tetragonal CSe2 in P42/mnm, tetragonal, 4 GPa by SOGGA (remark: doubtful) => hole mass (harmonic mean over directions) 0.501 m_e
rhombohedral ordered RhSbSe0.25S0.75 in R3, rhombohedral by r²SCAN => hole mass (harmonic mean over directions) 0.404 m_e
orthorhombic BaAg2SiS3Se in Cmm2, orthorhombic by LDA => hole mass (harmonic mean over directions) 0.502 m_e
monoclinic Li2CdSiS2Se2 in Pc, monoclinic by LDA => hole mass (harmonic mean over directions) 0.932 m_e
trigonal RbAgSiCl6 in P312, trigonal by rMS-RPBEl (remark: doubtful) => hole mass (harmonic mean over directions) 4.878 m_e
triclinic C14H12Br4 in P-1, triclinic, 1 GPa by rVV10 => hole mass (harmonic mean over directions) 1.256 m_e
tetragonal Cs2SI2Br4 in I4/mmm, tetragonal by PBEsol (remark: doubtful) => hole mass (harmonic mean over directions) 0.792 m_e
monoclinic ordered Sc2Te0.5Se2.5 in C2, monoclinic, under uniaxial strain of +3.6% in the [100] direction, other dimensions fixed by r²SCAN => hole mass (harmonic mean over directions) 0.395 m_e, energy relative to the unstrained cell 9.900 meV/atom, uniaxial stress, positive in tension 3.505 GPa